DFT results

GdBiO3 (#8); r2SCAN meta-GGA; electron band mass 0.83 m0
BaPdF5 (#15); r2SCAN meta-GGA; electron band mass 0.93 m0
Cs3NaBe2F8 (P-3m1); r2SCAN meta-GGA; electron band mass 0.50 m0
Cs3AgSe (#11); r²SCAN+rVV10; electron band mass 0.75 m0